Computed values

## Ruddlesden-Popper phase Sr4Hf3O10, single-domain (001) film, -2% epitaxial strain, P21/c phase, parent Ruddlesden-Popper axes a ≤ b, T = 0 K, fixed strain
GGA-PBEsol results
remark: not checked against measurements; the Ruddlesden-Popper cell can't hold tilts that may lower it
cross-plane relative permittivity ε_r from the D–E chord between ±1 MV/cm: 19.9
field-induced polarization perpendicular to the film at 1 MV/cm: 1.67 μC/cm2
out-of-plane energy storage density at 1 MV/cm: 0.84 J/cm³

## rock-salt MgO with 1 Zr in place of Mg and 1 vacant Mg site in a 16 f.u. cell, lowest-energy arrangement found, stress-free, space group I4/mmm, pseudocubic axes with a ≤ b ≤ c, single domain at 0 K, clamped strain
GGA-PBEsol results
remark: not checked against measurements; r2SCAN+rVV10 misses the rise in permittivity seen in real (Be,Mg)O films
secant permittivity along c between ±1 MV/cm: 12.2
field-induced polarization at 1 MV/cm along the c axis: 0.99 μC/cm2
stored energy density U under an electric field of 1 MV/cm along c: 0.50 J/cm³

## anatase TiO2:La,P (1 La and 1 P at Ti sites, 16-formula-unit cell), lowest in energy of the arrangements tried, relaxed to σ_ij = 0, P1 space group, ideal anatase frame with a ≤ b, one domain, fixed-strain response at 0 K
r2SCAN+rVV10 with PBEsol's Born charges and ε∞ results
remark: this method missed its lab check; the cell is polar, so this may be a frozen ferroelectric's response
b-axis relative permittivity between −1 and +1 MV/cm: 50.4
induced polarisation along the b axis at 1 MV/cm, in the stiffer sense: 4.12 μC/cm2
volumetric capacitive energy density at 1 MV cm⁻¹ along b, for the field sign giving the smaller induced polarization: 2.03 J/cm³
induced polarization ΔP at E = 1 MV/cm in the more polarizable sense of b: 4.62 μC/cm2
ESD at 1 MV/cm along b (softer bias polarity): 2.35 J/cm³

## Mg-substituted rocksalt BaO (2 Mg_Ba per 16-f.u. cell), single SQS supercell, relaxed to zero stress, Cm symmetry, pseudocubic lattice with a ≤ b ≤ c, monodomain at 0 K, strain clamped
GGA-PBEsol results
remark: not checked against measurements; the cell is polar, so this may be a frozen ferroelectric's response
b-axis relative permittivity between −1 and +1 MV/cm: 33.7
induced polarisation along the b axis at 1 MV/cm, in the stiffer sense: 2.82 μC/cm2
volumetric capacitive energy density at 1 MV cm⁻¹ along b, for the field sign giving the smaller induced polarization: 1.39 J/cm³
induced polarization ΔP at E = 1 MV/cm in the more polarizable sense of b: 2.97 μC/cm2
ESD at 1 MV/cm along b (softer bias polarity): 1.49 J/cm³

## rutile TiO2 codoped with 2 In_Ti and 1 W_Ti per 16 f.u., minimum-energy configuration among those tried, relaxed to σ = 0, SG P1, ideal rutile axes a ≤ b, one domain, 0 K, constant strain
DFT-LDA results
remark: the same calculation in r2SCAN+rVV10 missed its lab check; the rutile cell can't hold a distortion that may lower it; undoped rutile TiO2 comes out much too soft
secant permittivity along c between ±1 MV/cm: 195
electric polarisation induced by a 1 MV/cm field in the less polarisable sense of the c axis: 16.10 μC/cm2
stored energy density U for a 1 MV/cm field in the less polarizable sense of the c axis: 7.74 J/cm³
electric polarisation induced by a 1 MV/cm field in the more polarisable sense of the c axis: 18.25 μC/cm2
U_stored (E = 1 MV/cm, E ∥ c, softer polarity): 9.08 J/cm³

## perovskite-phase BaTiO3 with Cd occupying 1 of the Ba sites in 8 formula units, stress-free, space group Cm, pseudocubic axes a ≤ b ≤ c, single domain at 0 K and fixed strain
r2SCAN+rVV10 with PBEsol's Born charges and ε∞ results
remark: this method missed its lab check; functionals give different space groups; seems to include a switch that may be irreversible; the cell is polar, so this may be a frozen ferroelectric's response
effective dielectric constant along the a axis over a ±1 MV/cm field range: 213
induced polarization P_ind (1 MV/cm, E ∥ a, stiffer sense): 10.03 μC/cm2
capacitive energy density at an a-axis electric field of 1 MV/cm with the stiffer polarity: 4.17 J/cm³
field-induced polarization along a at 1 MV/cm (softer sense): 27.47 μC/cm2
energy-storage density W at E = 1 MV/cm (E ∥ a, softer sense): 6.47 J/cm³

## perovskite BaTiO3 with 1 Sc and 1 Nb both substituting for Ti per 8 formula units, T = 0 K, single domain, strain fixed at the zero-stress geometry, most favorable configuration found, SG Cm, pseudocubic a ≤ b ≤ c
GGA-PBEsol results
remark: the same calculation in r2SCAN+rVV10 missed its lab check; seems to include a switch that may be irreversible; the cell is polar, so this may be a frozen ferroelectric's response
b-axis relative permittivity between −1 and +1 MV/cm: 146
induced polarisation along the b axis at 1 MV/cm, in the stiffer sense: 5.31 μC/cm2
volumetric capacitive energy density at 1 MV cm⁻¹ along b, for the field sign giving the smaller induced polarization: 2.42 J/cm³
induced polarization ΔP at E = 1 MV/cm in the more polarizable sense of b: 20.35 μC/cm2
ESD at 1 MV/cm along b (softer bias polarity): 7.31 J/cm³

## (111)-oriented BaTiO3/BaZrO3 perovskite superlattice, period of 2 + 2 cation planes, relaxed to zero stress, R-3m, pseudocubic frame with a ≤ b ≤ c, mechanically clamped single-domain response at 0 K
DFT-LDA results
remark: the same calculation in r2SCAN+rVV10 missed its lab check; functionals disagree on whether it's polar
finite-field dielectric constant along the stacking direction between ±1 MV/cm: 114
induced dipole moment per unit volume perpendicular to the layers at 1 MV/cm: 10.00 μC/cm2
W_st (1 MV/cm, E ⊥ layers): 4.71 J/cm³

## perovskite BaTiO3 with 1 Ba replaced by Y and 1 Ti by Al in a supercell of 8 formula units, single SQS supercell, relaxed to zero stress, Cm symmetry, pseudocubic lattice with a ≤ b ≤ c, monodomain at 0 K, strain clamped
r2SCAN+rVV10 with PBEsol's Born charges and ε∞ results
remark: this method missed its lab check; seems to include a switch that may be irreversible; the cell is polar, so this may be a frozen ferroelectric's response
b-axis relative permittivity between −1 and +1 MV/cm: 177
induced polarisation along the b axis at 1 MV/cm, in the stiffer sense: 7.93 μC/cm2
volumetric capacitive energy density at 1 MV cm⁻¹ along b, for the field sign giving the smaller induced polarization: 3.53 J/cm³
induced polarization ΔP at E = 1 MV/cm in the more polarizable sense of b: 23.16 μC/cm2
ESD at 1 MV/cm along b (softer bias polarity): 7.23 J/cm³

## perovskite SrTiO3 with 3 Sr replaced by Nd and 3 Ti by Al in a supercell of 8 formula units, single stress-free SQS, space group P1, pseudocubic axes a ≤ b ≤ c, single-domain response at 0 K and constant strain
DFT-LDA results
remark: the same calculation in r2SCAN+rVV10 missed its lab check; the cell is polar, so this may be a frozen ferroelectric's response; omits the quantum motion that keeps real SrTiO3 non-polar
b-axis relative permittivity between −1 and +1 MV/cm: 83.8
induced polarisation along the b axis at 1 MV/cm, in the stiffer sense: 6.79 μC/cm2
volumetric capacitive energy density at 1 MV cm⁻¹ along b, for the field sign giving the smaller induced polarization: 3.18 J/cm³
induced polarization ΔP at E = 1 MV/cm in the more polarizable sense of b: 7.87 μC/cm2
ESD at 1 MV/cm along b (softer bias polarity): 3.80 J/cm³

## rutile cell of 16 TiO2 formula units with 1 Ti replaced with Pb and 2 H inserted interstitially, minimum-energy configuration among those tried, relaxed to σ = 0, SG P1, ideal rutile axes a ≤ b, one domain, 0 K, constant strain
DFT-LDA results
remark: the same calculation in r2SCAN+rVV10 missed its lab check; the rutile cell can't hold a distortion that may lower it; the gap is narrow, which makes responses unsure; undoped rutile TiO2 comes out much too soft
secant permittivity along c between ±1 MV/cm: 149
electric polarisation induced by a 1 MV/cm field in the less polarisable sense of the c axis: 12.04 μC/cm2
stored energy density U for a 1 MV/cm field in the less polarizable sense of the c axis: 5.78 J/cm³
electric polarisation induced by a 1 MV/cm field in the more polarisable sense of the c axis: 14.14 μC/cm2
U_stored (E = 1 MV/cm, E ∥ c, softer polarity): 7.16 J/cm³

## perovskite BaTiO3 containing 2 K-for-Ba substitution(s) and 1 O vacancy among 8 formula units, T = 0 K, single domain, strain fixed at the zero-stress geometry, most favorable configuration found, SG Cm, pseudocubic a ≤ b ≤ c
GGA-PBEsol results
remark: the same calculation in r2SCAN+rVV10 missed its lab check; the field probably drives it into or near another form; the cell is polar, so this may be a frozen ferroelectric's response
b-axis relative permittivity between −1 and +1 MV/cm: 139
induced polarisation along the b axis at 1 MV/cm, in the stiffer sense: 4.07 μC/cm2
volumetric capacitive energy density at 1 MV cm⁻¹ along b, for the field sign giving the smaller induced polarization: 1.93 J/cm³
induced polarization ΔP at E = 1 MV/cm in the more polarizable sense of b: 20.34 μC/cm2
ESD at 1 MV/cm along b (softer bias polarity): 14.84 J/cm³